Computed values

Calculations on GaCl3 on Si(100)(2×1) with a single OH and a single H on each dimer, the OH groups aligned on one side of the row (coverage 0.85 per nm², intact) with r²SCAN+rVV10 yield a shortest bond from adsorbate Ga to surface O of 1.95 Å, a shortest hydrogen bond (O-H···Cl, from the surface's H to the acceptor) of 2.37 Å and a largest change in Ga-Cl bond length on adsorption of 0.071 Å.